formula, symmetry, functional, remark, result
SrPdNi, Imma, SevenNet-0 (machine-learned potential), -, E_form -0.30 eV/atom
chromium disulfide, Pa-3, DFT-PBEsol, without LO-TO splitting, highest optical phonon frequency at Γ 348 1/cm